crystal, system, method, Ga-Cl bond distance (bond that forms during the reaction) [Å], Mayer bond order for the gallium–chlorine bond established in the course of the reaction
intermediate species in the vapor-phase ligand exchange of TaCl5 with Ga(CH3)3 producing Ta(CH3)Cl4 and Ga(CH3)2Cl, "singlet state, after bond formation but before bond cleavage", ωB97X-D3(BJ), 2.33, 0.48